r2SCAN + SOC + Boltzmann transport with a constant mean free path run on Ta2Co in I4/mcm, r2SCAN structure (remark: the same calculation in r2SCAN missed its lab check) finished: weak-field ordinary Hall coefficient at 295 K with the magnetic field along the a axis = 2.26 ×10⁻¹⁰ m³/C, low-field ordinary RH (295 K, H ∥ c) = -2.20 ×10⁻¹⁰ m³/C, directional mean of the ordinary Hall coefficient for ωcτ ≪ 1 at 295 K (RH < 0 for electrons) = 0.775 ×10⁻¹⁰ m³/C
PBEsol + Boltzmann transport with a constant mean free path run on CuIrB in Fdd2, No. 43, relaxed using the r2SCAN functional, c the shortest axis and b the longest (remark: the same calculation in r2SCAN missed its lab check) finished: weak-field ordinary Hall coefficient at 295 K with the magnetic field along the a axis = 2.69 ×10⁻¹⁰ m³/C, ordinary low-field Hall coefficient RH for B ∥ b at 295 K (negative for electrons) = -0.971 ×10⁻¹⁰ m³/C, low-field ordinary RH (295 K, H ∥ c) = 9.56 ×10⁻¹⁰ m³/C, directional mean of the ordinary Hall coefficient for ωcτ ≪ 1 at 295 K (RH < 0 for electrons) = 3.76 ×10⁻¹⁰ m³/C
HSE06 + Boltzmann transport with a constant relaxation time run on HfSb in P213, No. 198, geometry optimized at the r²SCAN level (remark: the same calculation in r2SCAN missed its lab check on Hall coefficients for a constant mean free path; the mean Hall coefficient's sign depends on the scattering that is assumed) finished: ordinary Hall coefficient for ωcτ ≪ 1 at 295 K (RH < 0 for electrons) = -0.400 ×10⁻¹⁰ m³/C
r2SCAN + SOC + Boltzmann transport with a constant relaxation time run on RhHfSi in Pnma, No. 62, r²SCAN meta-GGA geometry, axes labelled c, a, b from longest to shortest (remark: the same calculation in r2SCAN missed its lab check on Hall coefficients for a constant mean free path; a component's sign depends on the scattering that is assumed) finished: weak-field ordinary Hall coefficient at 295 K with the magnetic field along the a axis = -0.091 ×10⁻¹⁰ m³/C, ordinary low-field Hall coefficient RH for B ∥ b at 295 K (negative for electrons) = 2.09 ×10⁻¹⁰ m³/C, low-field ordinary RH (295 K, H ∥ c) = 0.900 ×10⁻¹⁰ m³/C, directional mean of the ordinary Hall coefficient for ωcτ ≪ 1 at 295 K (RH < 0 for electrons) = 0.965 ×10⁻¹⁰ m³/C
PBEsol + Boltzmann transport with a constant mean free path run on Ti2Cd in I4/mmm, r2SCAN structure (remark: the same calculation in r2SCAN missed its lab check; a component's sign depends on the scattering that is assumed) finished: weak-field ordinary Hall coefficient at 295 K with the magnetic field along the a axis = 7.22 ×10⁻¹⁰ m³/C, low-field ordinary RH (295 K, H ∥ c) = -6.28 ×10⁻¹⁰ m³/C, directional mean of the ordinary Hall coefficient for ωcτ ≪ 1 at 295 K (RH < 0 for electrons) = 2.72 ×10⁻¹⁰ m³/C
LAK + Boltzmann transport with a constant mean free path run on Li2CdSn in Fm-3m, r2SCAN structure (remark: the same calculation in r2SCAN missed its lab check; the lattice has imaginary phonons at 295 K in one or more functionals; the mean Hall coefficient's sign depends on the scattering that is assumed) finished: ordinary Hall coefficient for ωcτ ≪ 1 at 295 K (RH < 0 for electrons) = 1.34 ×10⁻¹⁰ m³/C
PBEsol + Boltzmann transport with a constant mean free path run on Pd7P3 in R-3, No. 148, geometry optimized at the r²SCAN level (remark: the same calculation in r2SCAN missed its lab check; the mean Hall coefficient's sign depends on the scattering that is assumed) finished: weak-field ordinary Hall coefficient at 295 K with the magnetic field along the a axis = 0.083 ×10⁻¹⁰ m³/C, low-field ordinary RH (295 K, H ∥ c) = 2.89 ×10⁻¹⁰ m³/C, directional mean of the ordinary Hall coefficient for ωcτ ≪ 1 at 295 K (RH < 0 for electrons) = 1.02 ×10⁻¹⁰ m³/C
r2SCAN + Boltzmann transport with a constant relaxation time run on Hg11K3 in Immm, No. 71, r2SCAN-optimized geometry with lattice parameters a < b < c (remark: this method missed its lab check on Hall coefficients for a constant mean free path; the mean Hall coefficient's sign depends on the scattering that is assumed) finished: weak-field ordinary Hall coefficient at 295 K with the magnetic field along the a axis = -8.78 ×10⁻¹⁰ m³/C, ordinary low-field Hall coefficient RH for B ∥ b at 295 K (negative for electrons) = 0.996 ×10⁻¹⁰ m³/C, low-field ordinary RH (295 K, H ∥ c) = -0.619 ×10⁻¹⁰ m³/C, directional mean of the ordinary Hall coefficient for ωcτ ≪ 1 at 295 K (RH < 0 for electrons) = -2.80 ×10⁻¹⁰ m³/C
r2SCAN + Boltzmann transport with a constant mean free path run on B11 AuTi, geometry optimized at the r²SCAN level (remark: this method missed its lab check; so anisotropic that a polycrystal's value can lie far from the mean) finished: weak-field ordinary Hall coefficient at 295 K with the magnetic field along the a axis = 0.650 ×10⁻¹⁰ m³/C, low-field ordinary RH (295 K, H ∥ c) = 0.937 ×10⁻¹⁰ m³/C, directional mean of the ordinary Hall coefficient for ωcτ ≪ 1 at 295 K (RH < 0 for electrons) = 0.746 ×10⁻¹⁰ m³/C
LAK + Boltzmann transport with a constant relaxation time run on K in Fm-3m, No. 225, geometry optimized at the r²SCAN level (remark: the same calculation in r2SCAN missed its lab check on Hall coefficients for a constant mean free path) finished: ordinary Hall coefficient for ωcτ ≪ 1 at 295 K (RH < 0 for electrons) = -4.80 ×10⁻¹⁰ m³/C
HSE06 + Boltzmann transport with a constant relaxation time run on Bi3Se4 in R-3m, No. 166, geometry optimized at the r²SCAN level (remark: the same calculation in r2SCAN missed its lab check on Hall coefficients for a constant mean free path; without dispersion, so weakly bound layers or chains may lie too far apart; so anisotropic that a polycrystal's value can lie far from the mean) finished: weak-field ordinary Hall coefficient at 295 K with the magnetic field along the a axis = -18.6 ×10⁻¹⁰ m³/C, low-field ordinary RH (295 K, H ∥ c) = 9.95 ×10⁻¹⁰ m³/C, directional mean of the ordinary Hall coefficient for ωcτ ≪ 1 at 295 K (RH < 0 for electrons) = -9.08 ×10⁻¹⁰ m³/C
r2SCAN + Boltzmann transport with a constant mean free path run on Bi2Ni in C2/m, No. 12, crystal structure from r²SCAN, cell edges b, c, a in order of increasing length (remark: this method missed its lab check; the mean Hall coefficient's sign depends on the scattering that is assumed; the bands' parts of the mean Hall coefficient nearly cancel, so unequal scattering could change even its sign) finished: directional mean of the ordinary Hall coefficient for ωcτ ≪ 1 at 295 K (RH < 0 for electrons) = -1.40 ×10⁻¹⁰ m³/C
PBEsol + Boltzmann transport with a constant mean free path run on SnGaSr in P63/mmc, No. 194, geometry optimized at the r²SCAN level (remark: the same calculation in r2SCAN missed its lab check; so anisotropic that a polycrystal's value can lie far from the mean) finished: weak-field ordinary Hall coefficient at 295 K with the magnetic field along the a axis = -18.4 ×10⁻¹⁰ m³/C, low-field ordinary RH (295 K, H ∥ c) = -33.4 ×10⁻¹⁰ m³/C, directional mean of the ordinary Hall coefficient for ωcτ ≪ 1 at 295 K (RH < 0 for electrons) = -23.4 ×10⁻¹⁰ m³/C
HSE06 + Boltzmann transport with a constant relaxation time run on Al3Cu2 in P-3m1, No. 164, geometry optimized at the r²SCAN level (remark: the same calculation in r2SCAN missed its lab check on Hall coefficients for a constant mean free path) finished: weak-field ordinary Hall coefficient at 295 K with the magnetic field along the a axis = 2.02 ×10⁻¹⁰ m³/C, low-field ordinary RH (295 K, H ∥ c) = 1.63 ×10⁻¹⁰ m³/C, directional mean of the ordinary Hall coefficient for ωcτ ≪ 1 at 295 K (RH < 0 for electrons) = 1.89 ×10⁻¹⁰ m³/C
PBEsol + Boltzmann transport with a constant relaxation time run on Pd15P2 in R-3, No. 148, geometry optimized at the r²SCAN level (remark: the same calculation in r2SCAN missed its lab check on Hall coefficients for a constant mean free path; the mean Hall coefficient's sign depends on the scattering that is assumed) finished: weak-field ordinary Hall coefficient at 295 K with the magnetic field along the a axis = -4.96 ×10⁻¹⁰ m³/C, low-field ordinary RH (295 K, H ∥ c) = -5.40 ×10⁻¹⁰ m³/C, directional mean of the ordinary Hall coefficient for ωcτ ≪ 1 at 295 K (RH < 0 for electrons) = -5.11 ×10⁻¹⁰ m³/C
r2SCAN + SOC + Boltzmann transport with a constant mean free path run on Sr2N in R-3m, No. 166, geometry optimized at the r²SCAN level (remark: the same calculation in r2SCAN missed its lab check; without dispersion, so weakly bound layers or chains may lie too far apart; so anisotropic that a polycrystal's value can lie far from the mean) finished: weak-field ordinary Hall coefficient at 295 K with the magnetic field along the a axis = -3.21 ×10⁻¹⁰ m³/C, low-field ordinary RH (295 K, H ∥ c) = -5.42 ×10⁻¹⁰ m³/C, directional mean of the ordinary Hall coefficient for ωcτ ≪ 1 at 295 K (RH < 0 for electrons) = -3.95 ×10⁻¹⁰ m³/C
r2SCAN + SOC + Boltzmann transport with a constant mean free path run on Sn2AuLi2 in I41/amd, No. 141, geometry optimized at the r²SCAN level (remark: the same calculation in r2SCAN missed its lab check) finished: weak-field ordinary Hall coefficient at 295 K with the magnetic field along the a axis = 6.72 ×10⁻¹⁰ m³/C, low-field ordinary RH (295 K, H ∥ c) = 1.55 ×10⁻¹⁰ m³/C, directional mean of the ordinary Hall coefficient for ωcτ ≪ 1 at 295 K (RH < 0 for electrons) = 5.00 ×10⁻¹⁰ m³/C
HSE06 + Boltzmann transport with a constant relaxation time run on BaSn5 in P6/mmm, r2SCAN structure (remark: the same calculation in r2SCAN missed its lab check on Hall coefficients for a constant mean free path; so anisotropic that a polycrystal's value can lie far from the mean) finished: weak-field ordinary Hall coefficient at 295 K with the magnetic field along the a axis = 2.01 ×10⁻¹⁰ m³/C, low-field ordinary RH (295 K, H ∥ c) = -0.696 ×10⁻¹⁰ m³/C, directional mean of the ordinary Hall coefficient for ωcτ ≪ 1 at 295 K (RH < 0 for electrons) = 1.11 ×10⁻¹⁰ m³/C
LAK + Boltzmann transport with a constant relaxation time run on α-ZrSi, crystal structure from r²SCAN, cell edges b, c, a in order of increasing length (remark: the same calculation in r2SCAN missed its lab check on Hall coefficients for a constant mean free path; a component's sign depends on the scattering that is assumed) finished: weak-field ordinary Hall coefficient at 295 K with the magnetic field along the a axis = -13.5 ×10⁻¹⁰ m³/C, ordinary low-field Hall coefficient RH for B ∥ b at 295 K (negative for electrons) = -27.5 ×10⁻¹⁰ m³/C, low-field ordinary RH (295 K, H ∥ c) = -9.44 ×10⁻¹⁰ m³/C, directional mean of the ordinary Hall coefficient for ωcτ ≪ 1 at 295 K (RH < 0 for electrons) = -16.8 ×10⁻¹⁰ m³/C
PBEsol + Boltzmann transport with a constant mean free path run on TlTi2C MAX phase, geometry optimized at the r²SCAN level (remark: the same calculation in r2SCAN missed its lab check; so anisotropic that a polycrystal's value can lie far from the mean) finished: weak-field ordinary Hall coefficient at 295 K with the magnetic field along the a axis = 2.92 ×10⁻¹⁰ m³/C, low-field ordinary RH (295 K, H ∥ c) = 4.78 ×10⁻¹⁰ m³/C, directional mean of the ordinary Hall coefficient for ωcτ ≪ 1 at 295 K (RH < 0 for electrons) = 3.54 ×10⁻¹⁰ m³/C
PBEsol + Boltzmann transport with a constant mean free path run on CaGe in Cmcm, No. 63, relaxed using the r2SCAN functional, c the shortest axis and b the longest (remark: the same calculation in r2SCAN missed its lab check; the mean Hall coefficient's sign depends on the scattering that is assumed; so anisotropic that a polycrystal's value can lie far from the mean) finished: weak-field ordinary Hall coefficient at 295 K with the magnetic field along the a axis = -11.5 ×10⁻¹⁰ m³/C, ordinary low-field Hall coefficient RH for B ∥ b at 295 K (negative for electrons) = 4.19 ×10⁻¹⁰ m³/C, low-field ordinary RH (295 K, H ∥ c) = -1.42 ×10⁻¹⁰ m³/C, directional mean of the ordinary Hall coefficient for ωcτ ≪ 1 at 295 K (RH < 0 for electrons) = -2.92 ×10⁻¹⁰ m³/C
PBEsol + Boltzmann transport with a constant mean free path run on T2-phase Ta5GeB2, geometry optimized at the r²SCAN level (remark: the same calculation in r2SCAN missed its lab check) finished: weak-field ordinary Hall coefficient at 295 K with the magnetic field along the a axis = 4.69 ×10⁻¹⁰ m³/C, low-field ordinary RH (295 K, H ∥ c) = 4.17 ×10⁻¹⁰ m³/C, directional mean of the ordinary Hall coefficient for ωcτ ≪ 1 at 295 K (RH < 0 for electrons) = 4.51 ×10⁻¹⁰ m³/C
r2SCAN + Boltzmann transport with a constant relaxation time run on Pd4Sc5Si6 in Immm, No. 71, r2SCAN-optimized geometry with lattice parameters a < b < c (remark: this method missed its lab check on Hall coefficients for a constant mean free path; so anisotropic that a polycrystal's value can lie far from the mean) finished: weak-field ordinary Hall coefficient at 295 K with the magnetic field along the a axis = -10.1 ×10⁻¹⁰ m³/C, ordinary low-field Hall coefficient RH for B ∥ b at 295 K (negative for electrons) = 13.5 ×10⁻¹⁰ m³/C, low-field ordinary RH (295 K, H ∥ c) = 17.4 ×10⁻¹⁰ m³/C, directional mean of the ordinary Hall coefficient for ωcτ ≪ 1 at 295 K (RH < 0 for electrons) = 6.90 ×10⁻¹⁰ m³/C
r2SCAN + Boltzmann transport with a constant relaxation time run on hexagonal ReB2, geometry optimized at the r²SCAN level (remark: this method missed its lab check on Hall coefficients for a constant mean free path; the mean Hall coefficient's sign depends on the scattering that is assumed; so anisotropic that a polycrystal's value can lie far from the mean) finished: weak-field ordinary Hall coefficient at 295 K with the magnetic field along the a axis = 0.851 ×10⁻¹⁰ m³/C, low-field ordinary RH (295 K, H ∥ c) = -2.48 ×10⁻¹⁰ m³/C, directional mean of the ordinary Hall coefficient for ωcτ ≪ 1 at 295 K (RH < 0 for electrons) = -0.260 ×10⁻¹⁰ m³/C